First-principles data

According to r²SCAN, orthorhombic Ag1 S2 Sb1 (Pnma, orthorhombic) has a nearest neighbours (Sb–S) of 2.44 Å and a nearest neighbours (Ag–S) of 2.53 Å. According to r²SCAN, tetragonal Pd1 Pt1 Zr4 (P4/mcc, tetragonal) has a nearest neighbours (Pd–Pd) of 2.72 Å, a nearest neighbours (Pt–Pt) of 2.72 Å and a nearest neighbours (Zr–Pt) of 2.85 Å. According to r²SCAN, tetragonal Cu1 Y3 Zn2 (P4/mmm, tetragonal) has a nearest neighbours (Y–Cu) of 3.02 Å and a nearest neighbours (Y–Zn) of 3.06 Å. At the r²SCAN level, tetragonal Mo1 Pd7 (I4/mmm, tetragonal) shows a nearest neighbours (Mo–Pd) of 2.71 Å and a nearest neighbours (Pd–Pd) of 2.71 Å. At the r²SCAN level, triclinic Ag2 Ca1 F8 Zn1 (P-1, triclinic) shows a nearest neighbours (Zn–F) of 1.98 Å, a nearest neighbours (Ag–F) of 2.08 Å and a nearest neighbours (Ca–F) of 2.21 Å. According to r²SCAN, triclinic Cd1 Hg2 O6 Se1 (P-1, triclinic) has a nearest neighbours (Se–O) of 1.63 Å, a nearest neighbours (Hg–O) of 2.01 Å and a nearest neighbours (Cd–O) of 2.25 Å. According to r2SCAN+rVV10, monoclinic Co1 Pt2 Rb2 Se4 (C2/m, monoclinic) has a nearest neighbours (Co–Se) of 2.36 Å, a nearest neighbours (Pt–Se) of 2.47 Å and a nearest neighbours (Rb–Se) of 3.51 Å. According to r2SCAN+U, monoclinic Tl2Co(SeO4)2·6H2O (P21/c, monoclinic) has a nearest neighbours (H–O) of 0.98 Å, a nearest neighbours (Se–O) of 1.64 Å, a nearest neighbours (Co–O) of 2.05 Å and a nearest neighbours (Tl–O) of 2.79 Å. At the r²SCAN level, triclinic Ag3 Al2 Au7 (P-1, triclinic) shows a nearest neighbours (Au–Al) of 2.56 Å and a nearest neighbours (Ag–Au) of 2.85 Å. At the r²SCAN level, hexagonal F8 Nb1 Tl3 (P63mc, hexagonal) shows a nearest neighbours (Nb–F) of 1.95 Å and a nearest neighbours (Tl–F) of 2.76 Å. According to r²SCAN, tetragonal Cu1 Ni1 S2 (I-42d, tetragonal) has a nearest neighbours (Ni–S) of 2.19 Å and a nearest neighbours (Cu–S) of 2.26 Å. At the r2SCAN+U level, Ti5Nb2O14 (Cmmm) shows a nearest neighbours (Nb–O) of 1.93 Å and a nearest neighbours (Ti–O) of 1.94 Å.